Calculations on Sc13S16 (space group R-3m) with DFT-r2SCAN yield a calculated bandgap energy of 0.00 eV.
Calculations on Y3Th5Co5Si9 (space group Amm2, #38) with DFT-r2SCAN yield a formation enthalpy of -0.62 eV atom⁻¹.
Calculations on ScTi10Pt2B18 (space group Cmmm, #65) with DFT-r2SCAN yield a volumetric mass density of 6.20 g/cm3, an energy relative to competing phases of 19 meV per atom, an E_coh per atom of 6.71 eV atom⁻¹ and a density of states at the Fermi level of 0.15 per eV per atom.
With the study of adsorption in BEEF-vdW (on RPBE's structures), we obtain for a (111)-oriented CoGa2 surface (space group P4/mmm, #123) (slab: large) a BEEF-vdW ensemble uncertainty in the H adsorption energy of 0.09 eV, a BEEF-vdW ensemble uncertainty in the S adsorption energy of 0.22 eV and a BEEF-vdW ensemble standard deviation of E_ads(H) − E_ads(S) of 0.23 eV.
With DFT-r2SCAN, we obtain for perovskite lanthanum tungsten nitride a Wulff shape flatness of 1.
Calculations on Ta12InGa3SnC8 (space group P3m1, #156) with DFT-r2SCAN yield a rigidity modulus of 130 GPa and a Young's modulus of 323 GPa.
With DFT-r2SCAN, we obtain for L10 MnPd a magnetization M of 0.00 μ_B/atom.
With r2SCAN+U, we obtain for γ-copper molybdate (space group P-1, #2) a volumetric mass density of 4.84 g/cm3 and an energy relative to competing phases of 17 meV per atom.